Crystal; Space group; Theory; Result
K2CsSb2Br9; P-3m1, trigonal; r2SCAN+rVV10 shifted to the HSE06 gap; "n_⊥c (λ = 589 nm) 2.46; refractive index along the c axis at 589 nm 2.50"
AuRbBr4; P21/c, monoclinic; r2SCAN+rVV10; "average Rb Bader charge 0.86 e; average Au Bader charge 0.52 e; average Br Bader charge -0.35 e"
Zr3La4O12; P-1, triclinic; DFT-r2SCAN; "elastic shear modulus 60.3 GPa; E-modulus 159 GPa; Poisson's ratio ν 0.32; volumetric mass density 6.03 g/cm³; bulk modulus under hydrostatic loading 147 GPa; universal anisotropic index 0.27"
AlAsO4; C2221, orthorhombic; DFT-r2SCAN; "first-neighbor distance r(As–O) 1.67 Å; first-neighbor distance r(Al–O) 1.75 Å"
Pd6TaSb; P4/mmm, tetragonal; DFT-r2SCAN; mean atomic volume 15.8 Å³/atom
Cu2AgF6; P21/c, monoclinic; DFT-HSE06; calculated minimum direct energy gap 2.86 eV
LaPd5Ag2; I4/mmm; DFT-r2SCAN; "reflectance at a wavelength of 450 nm 50 %; reflectance at a wavelength of 550 nm 55 %; reflectance at a wavelength of 633 nm 57 %; reflectance at a wavelength of 650 nm 57 %"
Pd2TbSi; Pnma, orthorhombic; DFT-r2SCAN; "average Tb Bader charge 1.65 e; average Pd Bader charge -0.85 e; average Si Bader charge 0.05 e"